Computed values

* (101̄4) GB in Ru (model 2): LDA (CP2K, unrelaxed, minimal basis) grain boundary specific resistivity 0.3879 fΩ m²
* Σ13(134) grain boundary in copper with one carbon atom occupying interstice 1 and another replacing the host atom at the compressed site: r2SCAN (our DFT code, on a learned potential's structure, mesh ang: 48) segregation energy per point defect -1.35 eV, GB energy -0.375 J m⁻²
* oxygen on a monolayer of Pt on Ru(0001), after 30 L of O2 at 200 K: kinetic Monte Carlo on BEEF-vdW (VASP) atomic oxygen coverage Θ 0.00 ML
* In_Si at the a-Ti₀.₅₀(Si,Ge)0.50/Si₀.₅Ge₀.₅ contact (sample 17, plane 1, site 1, neighbors: 1 Ti, 1 Ge, 3 Si): r2SCAN dopant-induced volume change 8.64 Å3, E_res after dopant removal 0.00039 eV, absolute residual ΔV after dopant removal 0.16 Å3
* Ru (112̄3) GB with C_i (site 1) + O_i (site 2): PET-MAD (a learned potential) segregation energy per point defect -1.42 eV, GB energy -0.0217 J m⁻², GB expansion eGB 0.522 Å
* P for Si in plane 5 (site 8, with 4 Si as neighbours) at a contact of amorphous Ti0.50Si0.50 on Si, wide sample 1: PET-MAD (a learned potential, unrelaxed) segregation energy relative to the bulk 0.0645 eV
* Si(+1)–O–Si(+4) diffusion step for S at crossing 16 (140° Si–O–Si angle) of the model D Si(110)–SiO₂ boundary: PET-MAD (a learned potential) reaction energy of the hop 1.53 eV, migration energy barrier 1.85 eV
* aluminum incorporated in the film on the silicon site surrounded by 5 titanium and 2 silicon atoms (site 3) in sample 1 of silicon contacted with amorphous Ti₀.₃₃Si₀.₆₇: HSE06 with spin–orbit coupling segregation energy relative to the bulk -1.36 eV, change in electron barrier height (ΔΦB,n) -0.0303 eV